GGA-PBEsol gives AlWMo₂ in P2/m, monoclinic (biaxially strained by +0.8% in the (100) plane) an average DOS within approximately ±0.2 eV of the Fermi level of 0.694 states/eV per atom, a mean magnitude of the group velocity on the Fermi surface of 4.102 10⁵ m/s, an energy relative to the unstrained structure of 2.413 meV/atom and an average in-plane stress (tensile positive) of 3.427 GPa.